Simulation summary

With DFT-PBE, we obtain for Zr<sub>4</sub>C<sub>3</sub>N (R-3m) (biaxially strained by -0.8% in the (10-10) plane) a strain along the (10-10) plane normal of 0.410 %.